Calculated properties

crystal & space group & case & functional & remark & ΔEf [eV] \\
\hline
YSc3In2N6 & C2 & neutral Vac_{Sc} (site 3 of 3), 36-atom cell, from the pure elements & PBEsol & doubtful & 9.33 \\
In5N2P3 & Cm & neutral In vacancy (site 2 of 5), 30-atom cell, from the pure elements & r2SCAN+D3(BJ)-ATM & - & 2.97 \\